First-principles data

## clean molybdenum (110) surface, (tert-butylimido)tris(dimethylamido)tantalum adsorbed on a full inhibitor layer of aniline (bound by aniline → C6H6N* + ½ H2; 2.6 per nm²), 1.54 nm² surface unit cell
r²SCAN+rVV10 results
closest H···H contact between the adsorbed molecule and the inhibitor layer: 2.06 angstrom
height of the precursor's Ta relative to the undisturbed layer's topmost non-H atom: 3.9 angstrom
total Bader charge of the adsorbed molecule: -0.01 e

## clean copper (111) surface, bis(cyclopentadienyl)dimethylhafnium adsorbed on a full inhibitor layer of acetic acid (bound by AcOH → C2H3O2* + ½ H2; 6.7 per nm²), 1.48 nm² surface unit cell
r²SCAN+rVV10 results
closest H···H contact between the adsorbed molecule and the inhibitor layer: 2.21 angstrom
height of the precursor's Hf relative to the undisturbed layer's topmost non-H atom: 4.3 angstrom
total Bader charge of the adsorbed molecule: 0.00 e

## bare W(110), (cyclopentadienyl)tris(dimethylamido)hafnium adsorbed on a full inhibitor layer of butyltrihydroxysilane (bound by Si(nBu)(OH)3 → SiC4H11O3* + ½ H2; 5.4 per nm²), 1.48 nm² cell
r²SCAN+rVV10 results
closest H···H contact between the adsorbed molecule and the inhibitor layer: 2.22 angstrom
height of the precursor's Hf relative to the undisturbed layer's topmost non-H atom: 2.8 angstrom
total Bader charge of the adsorbed molecule: 0.02 e

## clean ruthenium (0001) surface, tetrakis(ethylmethylamido)hafnium adsorbed on a full inhibitor layer of pyridine (bound by pyridine → pyridine*; 2.5 per nm²), 1.57 nm² surface unit cell
r²SCAN+rVV10 results
closest H···H contact between the adsorbed molecule and the inhibitor layer: 1.95 angstrom
height of the precursor's Hf relative to the undisturbed layer's topmost non-H atom: 4.0 angstrom
total Bader charge of the adsorbed molecule: 0.02 e

## bare Rh(111), bis(ethylcyclopentadienyl)ruthenium adsorbed on a full inhibitor layer of (dimethylamino)trimethylsilane (bound by SiMe3(NMe2) → SiC5H14N* + ½ H2; 2.0 per nm²), 0.99 nm² cell
r²SCAN+rVV10 results
remark: crowded by its periodic images; r2SCAN+rVV10's magnetism here may be an artefact
closest H···H contact between the adsorbed molecule and the inhibitor layer: 2.15 angstrom
height of the precursor's Ru relative to the undisturbed layer's topmost non-H atom: 1.0 angstrom
total Bader charge of the adsorbed molecule: -0.02 e

## TiN(100) (clean surface), dicobalt hexacarbonyl tert-butylacetylene adsorbed on a full inhibitor layer of butanethiol (bound by BuSH → C4H9S* + ½ H2; 5.6 per nm²), 1.78 nm² surface unit cell
r²SCAN+rVV10 results
remark: its electronic state is in doubt; the reference layer relaxed to a lower form
closest H···H contact between the adsorbed molecule and the inhibitor layer: 2.24 angstrom
height of the precursor's Co relative to the undisturbed layer's topmost non-H atom: 3.8 angstrom
total Bader charge of the adsorbed molecule: -0.02 e

## La2O3(0001) (hexagonal, hydroxylated, 10.0 OH/nm²), bis(ethylcyclopentadienyl)ruthenium adsorbed on a full inhibitor layer of butanethiol (bound by BuSH + OH* → C4H9S* + H2O; 5.8 per nm²), 1.20 nm² surface unit cell
r²SCAN+rVV10 results
remark: crowded by its periodic images; the slab has a lower form; the surface has many forms, and lower ones may exist
closest H···H contact between the adsorbed molecule and the inhibitor layer: 2.26 angstrom
height of the precursor's Ru relative to the undisturbed layer's topmost non-H atom: 3.2 angstrom
total Bader charge of the adsorbed molecule: 0.01 e

## Si0.5Ge0.5(100):OH,H with OH on Si and H on Ge in each dimer, alternating sides along the row, tetrakis(dimethylamido)hafnium adsorbed on a full inhibitor layer of (dimethylamino)trimethylsilane (bound by SiMe3(NMe2) + H* → SiC3H9* + C2H7N; 3.3 per nm²), 1.22 nm² surface unit cell
r²SCAN+rVV10 results
remark: one random arrangement of the alloy
closest H···H contact between the adsorbed molecule and the inhibitor layer: 2.17 angstrom
height of the precursor's Hf relative to the undisturbed layer's topmost non-H atom: 3.4 angstrom

## amorphous HfO2 with 6.7×10¹⁴ OH/cm², tetrakis(dimethylamido)hafnium adsorbed on a full inhibitor layer of 1-hexyne (bound by BuCCH + OH* → C6H9* + H2O; 5.0 per nm²), less one molecule per cell,, 1.19 nm² surface unit cell
r²SCAN+rVV10 results
remark: one patch of a glass that a learned potential made
closest H···H contact between the adsorbed molecule and the inhibitor layer: 2.10 angstrom
height of the precursor's Hf relative to the undisturbed layer's topmost non-H atom: 0.5 angstrom
total Bader charge of the adsorbed molecule: 0.01 e